Calculated properties

Task: estimate the ωB97M-V/SMD//B3LYP-D4 with no outer waters result for [RuO(C2O4)(H2O)3] dissolved in water (octahedral, triplet, ligand bound by 2 carboxyl O; ligand, in any protonation state: oxalate).
Answer: intrinsic atomic orbital charge on Ru 1.45 e, intrinsic atomic orbital charge on the oxalate ligand -1.33 e, mean intrinsic atomic orbital charge per water ligand 0.18 e, intrinsic atomic orbital charge on the oxo ligand -0.64 e, intrinsic atomic orbital charge on the most positive H 0.448 e and spin population on Ru 1.21